Formula, Symmetry, System, Functional, Result
BiAuCs₂, Cmcm, "substitutional P on the Bi site, 1 of 8 replaced", B1WC, calculated largest gap near E_F 1.616 eV; calculated ε(lowest unoccupied) − ε(highest occupied) 1.616 eV
ZrSrGe₂O₇, C2, "substitutional Sb on the Ge site, 1 of 6 replaced", AM05, net spin magnetic moment per cell 1 μB; max. atomic spin moment m_s 0.208 μB